Calculations on the (11-20) rhombohedral CoCuSi4 surface in R-3m (t_film = 3.9 Å) with DFT-PBEsol yield an average DOS within approximately ±0.2 eV of the Fermi level of 0.392 states/eV per atom.